Formula & Space group & Method & Result \\
\hline
BiFeO$_3$ (BFO) & Cm & r2SCAN+U & calculated least direct gap 2.57 eV \\
BNH & P2$_1$/c & HSE06 hybrid DFT & calculated least direct gap 5.31 eV \\
SrSnTeO$_6$ & P312 & HSE06 hybrid DFT & calculated least direct gap 4.82 eV; density 5.44 g/cm³; energy above competing phases -35 meV/atom \\
NaBiTe$_2$ & R-3m & HSE06 hybrid DFT & calculated least direct gap 1.85 eV \\
SrAc$_2$O$_4$ & I-42d & HSE06 hybrid DFT & calculated least direct gap 5.41 eV; calculated band gap with spin-orbit coupling 5.28 eV \\
AlGe$_2$Si$_2$As & P3m1 & HSEsol & calculated least direct gap 1.14 eV; density 3.90 g/cm³; energy above competing phases 42 meV/atom \\
FeCr(BO$_3$)$_2$ & R-3 & r2SCAN+U & calculated least direct gap 2.04 eV \\
GaGeSe & P-3m1 & HSE06 hybrid DFT & calculated least direct gap 1.08 eV; calculated band gap with spin-orbit coupling 0.97 eV \\